* wurtzite aluminum nitride, N-site C paired with Al-site Zr, charge +1, spin 1/2, about C3v symmetry, nucleus: Zr with 3 N at 2.04 Å and 1 C at 2.10 Å, part of the defect, 2.1 Å from the atom with the most spin: DFT-HSE06 (remark: the isotropic part lacks core polarization) axial ⁹¹Zr hyperfine coupling b (A∥ = a + 2b) -22.9 MHz
* the reaction RuCl(CO)2* → Ru(CO)2* + Cl* on Al/Ru-terminated RuAl(110): harmonic transition-state theory on rev-vdW-DF2 (remark: this method missed its lab check on barriers) log10 of the forward rate constant in s⁻¹ (200 °C) 8.2, log10 of the forward rate constant in s⁻¹ (300 °C) 8.9, log10 of the forward rate constant in s⁻¹ (400 °C) 9.4, log10 of the backward rate constant in s⁻¹ (300 °C, per site at unit coverages) 9.2
* amorphous InGaZnO_x (In/Ga/Zn molar ratio 2/1/1), O atom (bonded to 1 In and 2 Ga; 3.51 Å from the defect) at an O vacancy with one H 2.3 Å away (charge -1; as H on metal; the missing O was bonded to 1 In and 2 Ga; the metals nearest to the vacant site are Ga at 1.7 Å, In at 1.7 Å, Ga at 2.2 Å, Zn at 3.2 Å and In at 3.2 Å): LAK on r2SCAN geometries (remark: such values missed their lab check; a learned potential made the glass; it may ionize in a larger cell; metals trap two of the electrons, and in HSE06 such forms are almost never as stable as charge +1) quadrupole coupling C_Q of ¹⁷O 4.52 MHz
* amorphous Hf2Si2O5N2 network, reaction Si-O + NH3 → Si-NH2 + H-O of one molecule with one Si-O bond, scission of a representative 1.65 Å Si–O bond, attacked Si attached to 2 O and 2 N, leaving-group O to 1 Si and 2 Hf at 85° and 133° relative to the scissile bond: transition-state theory on r2SCAN+rVV10 (remark: not checked against measurements; a learned potential made the glass; other bonds change too; the search is unsure in glasses with a metal; the highest of 2 saddles; includes the molecule's move from another atom, where it may react more easily; a higher saddle may lie on the way; no tunnelling or back reaction) log10 of the rate constant in s⁻¹ (once the molecule is beside the bond, 400 °C) -1.5, log10 of the rate constant in s⁻¹ (once the molecule is beside the bond, 900 °C) 4.8
* TiN(111), with a full layer of NH in the places of the next N, N atom (in C6H18N3Ti; bonded to 2 H and Ti) of the adsorbed product of the step N-Ti(NEtMe)3* + NH3 → N-Ti(NH2)(NEtMe)2* + HNEtMe (earlier: Ti(NEtMe)4 binds at N-H and loses NEtMe as HNEtMe), coverage 1.08 per nm²: r2SCAN ΔSCF on r2SCAN+rVV10 geometries (remark: its lab check passed, but had no case like this; an idealized termination; the product may have lower forms) initial-state part of the N 1s shift (relative to the substrate's own line) -1.09 eV
* acetic acid adsorbed on bare zinc-blende ZnS(110), coverage 0.82 per nm², intact: r2SCAN+rVV10 net Bader charge on the adsorbate 0.00 e, vacuum level shift on adsorption -0.64 eV
* P-site vacancy close to the HfO2/InP(001) interface (In-terminated substrate), 2.0 Å into the InP from interface 2, the lower cation-terminated (001) face of InP against HfO2, at a site bonded to 4 In, Fermi level at the VBM of InP, against black P: HISS (remark: one site in one model; not checked against measurements) formation energy (charge +3) 0.34 eV, formation energy (charge +2) 1.19 eV, formation energy (charge +1) 1.70 eV, formation energy (charge -2) 6.66 eV
* lutetium monosilicide [Cmcm, orthorhombic], Lu self-interstitial: DFT-r2SCAN (remark: this method missed its lab check on diffusion in compounds; its lowest form is Lu on Si's site plus Si interstitial) saddle-point energy relative to the unreconstructed defect (along b) 1.62 eV
* surface step TiCl4* + SiH3* → TiCl3* + SiH3Cl* at the (131) surface of C54-phase TiSi2 with mixed Si/Ti termination (axes a < b < c): harmonic transition-state theory on optB88-vdW//rev-vdW-DF2 (remark: the same calculation in rev-vdW-DF2 missed its lab check on barriers; the saddle has no imaginary mode on a rigid slab; the barrier may be too low, as DFT didn't follow the whole path) log10 of the forward rate constant in s⁻¹ (200 °C, per site at unit coverages) -0.6, log10 of the forward rate constant in s⁻¹ (300 °C, per site at unit coverages) 1.8, log10 of the forward rate constant in s⁻¹ (400 °C, per site at unit coverages) 3.4, log10 of the backward rate constant in s⁻¹ (300 °C, per site at unit coverages) 0.9
* amorphous In-Zn oxide (In:Zn = 2:1), H atom (of a hydroxyl; nearest O at 0.976 and 1.93 Å; its O has Zn at 2.00 Å (which has 4 O), Zn at 2.08 Å (5 O), In at 2.30 Å (6 O)) at interstitial H (charge -1; as a hydroxyl; nearest metals Zn at 2.4 Å, Zn at 2.5 Å, In at 2.7 Å, In at 2.8 Å and In at 3.0 Å): HSE06 on r2SCAN geometries (remark: such values missed their lab check, which had only other elements; a learned potential made the glass; metals trap two of the electrons, and in HSE06 such forms are almost never as stable as charge +1; includes a lasting rearrangement of the glass) quadrupole coupling C_Q of ²H 0.261 MHz, field-gradient asymmetry η 0.03
* calcium fluoride [Fm-3m, cubic], Ca-site Na paired with Ca-site Y, minimum-energy configuration at every charge state: DD-r2SCAN (remark: not checked against measurements) relaxation volume (charge 0) 0.4 Å³, slope of the formation energy with tensile biaxial strain in the (001) plane (charge 0, minimum over orientations) -5 meV/%, slope of the formation energy with tensile biaxial strain in the (001) plane (charge 0, maximum over orientations) -2 meV/%, slope of the formation energy with tensile strain under uniaxial stress along [110] (charge 0, minimum over orientations) -4 meV/%, slope of the formation energy with tensile strain under uniaxial stress along [110] (charge 0, maximum over orientations) 1 meV/%
* (0001)-oriented beta-Si3N4 with surface concentrations of 6.0 NH2/nm2 and 6.0 NH/nm2, reaction N-SiHCl2* + N → N-SiCl2* + NH (hydrogen abstraction by a radical; following N-H* + SiHCl3 → N-SiHCl2* + HCl; the grafted Si is bonded to one NH of the surface), periodic cell with a 1.50 nm² cross section: rev-vdW-DF2//r2SCAN+rVV10 (remark: not checked against measurements; no other adsorption site was searched) adsorption energy before reaction (negative if bound) -0.14 eV
* H12Si108 model of a-Si:H with 10% H, reaction Si-Si + H2S → Si-SH + H-Si of one molecule with one Si-Si bond, at one 2.41 Å bond picked as typical, with the attacked Si bonded to 4 Si, and the leaving Si to 4 Si at angles of 90°, 107° and 118° to the bond, with the molecule beside it, before it reacts: r2SCAN+rVV10 (remark: a learned potential made the glass) Bader charge of the attacked Si -0.01 e, Bader charge of the leaving Si 0.00 e, Bader charge of the molecule's S -0.07 e, Bader charge of the transferred H 0.01 e
* tungsten disulfide, S PKA, 2H phase, CN = 3 (W), 150-atom supercell, T = 0 K, r2SCAN+rVV10 lattice parameters, v₀ ∥ [0.7 0.3 -1 0.48], 31° from a bond axis, miss distance 0.8 Å to the S atom 4.4 Å ahead, single MD trajectory, 56.3 eV PKA: r2SCAN molecular dynamics kinetic energy of the struck atom (at 3.71 fs) 50.68 eV, kinetic energy of the struck atom (at 5.7 fs) 41.51 eV, kinetic energy of the struck atom (at 7.94 fs) 31.41 eV, kinetic energy of the struck atom (at 12.21 fs) 28.03 eV, kinetic energy of the struck atom (at 17.41 fs) 27.71 eV, kinetic energy of the struck atom (at 26.64 fs) 14.11 eV
* clean rutile TiO2(110), surface O atom (bonded to 2 Ti, and to Zn of the adsorbate; level with the adsorbate-free surface's top heavy atom; one of 2 alike) beside the adsorbed product of the step ZnEt2 → ZnEt* + Et*, at a coverage of 0.87/nm²: r2SCAN ΔSCF on r2SCAN+rVV10 geometries (remark: its lab check passed, but had no case like this; the product may have lower forms) core-level O 1s binding energy (from the vacuum level of the adsorbate-free surface, calibrated to one measured line) 535.59 eV, core-level O 1s binding-energy shift (relative to the substrate's own line) -0.47 eV, initial-state part of the O 1s shift (relative to the substrate's own line) -0.50 eV, final-state (screening) part of the O 1s shift (relative to the substrate's own line) 0.03 eV
* reaction Al(CH3)2Cl2* + NiCl* → Al(CH3)Cl2* + Ni(CH3)Cl* on the Al-terminated NiAl(100) surface: harmonic transition-state theory on rev-vdW-DF2 (remark: this method missed its lab check on barriers; the saddle is only one stage's, and another may be higher; DFT didn't follow the whole path) log10 of the forward rate constant in s⁻¹ (200 °C, per site at unit coverages) 8.3, log10 of the forward rate constant in s⁻¹ (300 °C, per site at unit coverages) 9.0, log10 of the forward rate constant in s⁻¹ (400 °C, per site at unit coverages) 9.4, log10 of the backward rate constant in s⁻¹ (300 °C, per site at unit coverages) 2.5
* alpha-quartz SiO2 [P3221], Hf on Si's site next to Hf on Si's site, in its lowest form at each charge: DFT-r2SCAN (remark: the pair may not be bound; one charge would lose its carrier to a band; not checked against measurements) transition level above valence band (+1/0) -0.15 eV
* bare θ-TaN(0001), ending in Ta, ordered monolayer of the phosphonic acid C6H7O3P (R-PO(OH)2 → RPO3H* + ½ H2, R = phenyl), 3.36 molecules per nm², 1 per cell: rev-vdW-DF2 (remark: this kind of calculation missed its lab check; a packing that reacted further is lower, so the layer may not last) monolayer thickness (from the uncoated surface's top atom to the molecules', not counting H) 7.3 Å
* gas-phase addition of N2H4 to OsO4 to form OsO3(NH2NH)(OH): PBE0-D3(BJ)//ωB97X-D3(BJ) (remark: not checked against measurements; a species has a lower, rearranged form) reaction enthalpy at 298 K 38.5 kJ/mol
* fluorine-passivated wurtzite ZnO(10-10) with 11.9 fluorine atoms per nm², ligand transfer F* + AlCl(CH3)2 → Cl* + AlF(CH3)2, which hands Cl to a top Zn atom (originally bonded to 4 F and 1 O; already with 1 Cl in place of as many F), lateral cell area of 1.34 nm²: rev-vdW-DF2//r2SCAN+rVV10 (remark: not checked against measurements; the surface is metastable, as it has a lower form) energy of the most strongly bound state found (relative to the separated reactants) -2.17 eV, reaction energy (from the most strongly bound state found to the separated products) 1.50 eV
* interstitial O near the interface of orthorhombic HfO2(100) on amorphous SiO2, 0.1 Å into the orthorhombic HfO2 from interface 1, bonded to 1 Hf + 1 O at charge +1, bonded to 1 Hf + 1 Si at charge -2: DFT-r2SCAN (remark: one site in one model; shallow levels aren't counted) stable charge with the Fermi level at the VBM of orthorhombic HfO2 1 e, stable charge with the Fermi level at the CBM of orthorhombic HfO2 -2 e
* amorphous gallium-zinc oxide (5:1 Ga:Zn), O atom (bonded to 2 Ga and 1 Zn; 3.04 Å from the defect) at interstitial H (charge -1; as a hydroxyl; nearest metals Ga at 2.4 Å, Zn at 2.5 Å, Zn at 2.5 Å, Ga at 2.6 Å and Ga at 2.7 Å): HSE06 on r2SCAN geometries (remark: such values missed their lab check; a learned potential made the glass; metals trap two of the electrons; includes a lasting rearrangement of the glass) quadrupole coupling C_Q of ¹⁷O 5.16 MHz
* HfF4 in amorphous form, reaction Hf(NMe2)3* + F* + Ga(NMe2)3(g) → Hf(NMe2)4* + GaF(NMe2)2(g) at a top Hf atom (originally bonded to 6 F), lateral cell area of 1.39 nm²: ωB97M-V//r2SCAN+rVV10 (remark: not checked against measurements; a state may be metastable; one site of one small amorphous model) reaction energy of the ligand's uptake 1.49 eV
* hydroxyl-terminated hexagonal La2O3(0001) with a surface OH density of 10.0 nm⁻², Cl atom (in ClF, which has no bond to the surface; bonded to F; accepting an H bond from O) of reacted ClF3 (split into ClF2 (on La) and F (on La)), at a coverage of 0.83/nm²: r2SCAN on r2SCAN+rVV10 geometries (remark: one of several forms of this termination; the surface is metastable, as it has a lower form; other products may be lower; a little less sure, as it converged slowly) Bader charge of Cl (with the core hole, counting its charge) 0.73 e, adsorbate's gain of Bader electrons with the core hole (which overstates the charge transfer) 0.13
* amorphous In-Zn oxide (In:Zn = 1:2), Zn atom (bonded to 4 O; 3.58 Å from the defect) at an O vacancy (charge 0; the missing O was bonded to 2 In and 1 Zn; nearest metals Zn at 1.6 Å, In at 1.7 Å, In at 1.8 Å, In at 3.3 Å and Zn at 3.6 Å): LAK on r2SCAN geometries (remark: such values missed their lab check; a learned potential made the glass) quadrupole coupling C_Q of ⁶⁷Zn -18.2 MHz
* amorphous InGaZnO_x (In/Ga/Zn molar ratio 3/2/1), O atom (bonded to 3 In and 1 Zn at 1.96 to 2.22 Å), no defects, quench #5: DFT-r2SCAN (remark: such values missed their lab check; a learned potential made the glass) quadrupole coupling C_Q of ¹⁷O 1.82 MHz, field-gradient asymmetry η 0.17
* zinc-blende InP [F-43m], Hf migration by the vacancy mechanism, path: the lowest for long-range travel, on In's site, paired with a vacancy of In, charge -2: DFT-PBEsol migration barrier 1.43 eV
* surface-fluorinated monoclinic ZrO2(-111) (F coverage: 18.0 atoms/nm²), reaction Zr(OCH3)3* + F* + Si(CH3)3(OCH3)(g) → Zr(OCH3)4* + SiF(CH3)3(g) at a top Zr atom (originally bonded to 6 F; already out on the surface, 6.4 Å from its lattice site), rebuilt surface structure, A_cell = 1.33 nm²: HSE06-D3(BJ)//r2SCAN+rVV10 (remark: not checked against measurements; includes a rearrangement of the surface; the surface has many rebuilt forms, and lower ones may exist; the surface is metastable, as it has a lower form) reaction energy of the ligand's uptake -0.50 eV
* an O vacancy near the interface of amorphous La2O3 on amorphous HfO2, 5.7 Å into the amorphous La2O3 from interface 1, at a site bonded to 4 La: HISS (remark: one site in one model; a nearby site is lower; a lower state of another sort isn't counted; not converged with the cell's size; the same calculation in HSE06 missed its lab check) effective correlation energy U (charge 0) -0.06 eV
* Ga(OH)2(H2O)-AsH2 + HO2⁻ reaction in aqueous solution (Ga–As bond oxidation, GaAs cluster model), microsolvated by 3 additional H2O, c(etchant) = 1 mol/L, oxidation in multiple steps: ωB97M-V/SMD//B3LYP-D4 (remark: this method missed its lab check; includes the metal's uptake of water; the metal may hold too few waters) Gibbs energy of the second transition state relative to the separated reactants (H transfer, 25 °C) -232.5 kJ/mol, Gibbs energy of the second intermediate relative to the separated reactants (with the bond whole and no new group other than water on the metal after the oxidant has split, 25 °C) -288.6 kJ/mol, Gibbs energy of the third transition state relative to the separated reactants (Ga-O forms, 25 °C) -263.6 kJ/mol, Gibbs energy of the third intermediate relative to the separated reactants (with the bond whole and a new group other than water on the metal after the oxidant has split, 25 °C) -269.0 kJ/mol
* amorphous InGaZnO_x (In/Ga/Zn molar ratio 1/3/2), Zn atom (bonded to 3 O; 3.17 Å from the defect) at an O vacancy with one H 2.2 Å away (charge -1; as H on metal; the missing O was bonded to 3 Ga; the metals nearest to the vacant site are Ga at 1.6 Å, Ga at 1.6 Å, Ga at 2.5 Å, Ga at 3.2 Å and Ga at 3.3 Å): LAK on r2SCAN geometries (remark: such values missed their lab check; a learned potential made the glass; metals trap two of the electrons, and in HSE06 such forms are almost never as stable as charge +1) quadrupole coupling C_Q of ⁶⁷Zn 50.1 MHz
* amorphous In-Ga oxide (In:Ga = 2:1), O atom (bonded to 3 In and 1 Ga; 2.73 Å from the defect) at an O vacancy (charge 0; the missing O was bonded to 3 In; nearest metals In at 1.7 Å, In at 2.0 Å, In at 2.2 Å, In at 3.2 Å and In at 3.3 Å): DFT-r2SCAN (remark: not checked against measurements; a learned potential made the glass; with the core hole its sign may differ) initial-state O 1s binding-energy shift (relative to its element's mean in the defect-free film) 0.36 eV, initial-state O 1s binding-energy shift (relative to the same atom without the defect) 0.38 eV